DFT results

formula	case	method	remark	C 1s core ionization energy (relative to the vacuum level of the surface with no adsorbate, calibrated using one experimental peak) [eV]
low-cristobalite SiO$_2$ (101) facet carrying trimethylsilyloxy groups at 2.4/nm² and OH at 2.4/nm²	C atom (bonded to 3 H and In; one of 3 alike) of intact adsorbed InMe3, areal coverage of 0.61 per square nanometer	HSE06 ΔSCF on r2SCAN+rVV10 geometries	its lab check passed, but had no case like this; one of several forms of this termination	287.92